Computed values

compound  symmetry  case  theory  remark  result  experiment
t-ZrO2 (1 0 0)  -  thickness t = 5.4 Å  DFT (PBEsol)  -  surface energy 1.76 J/m2  ZrO2 (tetragonal, P42/nmc): mean surface energy = 0.9 J/m² (nanostructure, surface enthalpy, nanocrystalline samples, area from XRD crystallite size, oxide melt solution calorimetry)
YAuGe  P63mc  -  SCAN  doubtful  density of states within about 0.2 eV of the Fermi level 0.100 states/eV per atom  -
Ti2Mo2CN (1 0 0)  I-4m2  thickness t = 6.3 Å  DFT (PBEsol)  -  density of states within about 0.2 eV of the Fermi level 0.804 states/eV per atom  -
ordered Sc0.5Al0.5N  Cm  -  mBJ  doubtful  hole mass (harmonic mean over directions) 2.148 m_e  -
PdAu3  -  thin film exposing the (111) face, thickness: approx. 9 Å  DFT (PBEsol)  -  work function 5.38 eV  -
chalcopyrite LiInTe2  I-42d  neutral Vac_{Te} defect, 32 atoms per supercell, pure elements as reference  DFT (PBE)  -  formation energy 1.73 eV  -
rock-salt ScS  Fm-3m  (110) surface, 9.1 Å film  MACE-MPA-0 (machine-learned potential)  -  surface energy 0.87 J/m2  -
SiGe3O8  C2  -  MACE-MPA-0 (machine-learned potential)  -  volume 15.9 Å³/atom  -
SiC  P-6m2  2D form, 2-layer slab  rev-vdW-DF2  -  mean distance to the nearest neighbour 1.787 Å; height between the outermost atoms 3.372 Å; mean spacing of the layers 3.360 Å  -
rhombohedral Bi2Se3  R-3m  -  HSE06@PBE  -  calculated smallest direct gap 0.494 eV  band gap = 0.27 eV (tetradymite, 298 K)
Co (0 0 1)  Fd-3m  thickness t = 4.3 Å  DFT (PBE)  -  work function 4.25 eV  Co (phase not stated): work function = 5 eV (typical literature value)
ScAgSn  P31m  -  DFT-LDA  -  density of states within about 0.4 eV of the Fermi level 0.322 states/eV per atom  -
MoSeTe  -  2D form  WC  doubtful  ionization energy 5.18 eV  -
MnFe3 (0 1 0)  Cmmm  thickness t = 5.9 Å  DFT (PBEsol)  doubtful  density of states within about 0.2 eV of the Fermi level 1.240 states/eV per atom; spin polarisation near the Fermi level -10.28 %; largest spin moment on one atom 2.506 μB  -
MgI2O6  P21  F substituting for O (site 1 of 6), 8.33% F  DFT (PBE)  -  calculated widest gap near the Fermi level 1.400 eV; calculated gap between filled and empty levels 0.589 eV  -
phenacite-type Ge3N4 (0001)  -  thickness t = 6.2 Å  DFT (PBEsol)  doubtful: it includes the strain energy of another functional's geometry  surface energy 2.04 J/m2  -